Formula & Method & Result \\
\hline
A-site-ordered perovskite LaCu3Cr4O12 & r2SCAN+U & highest NQR transition frequency for O 1.54 MHz \\
CLYC (Cs2LiYCl6) & r2SCAN+rVV10 & highest NQR transition frequency for Cl 4.22 MHz \\